Computed values

* Mg4Zn3CdTe8 in C2: r2SCAN V/N 32 Å³/atom
* VRh3 in P63/mmc, (0001) surface, 10.7 Å film: r2SCAN+rVV10 work function φ 5.1 eV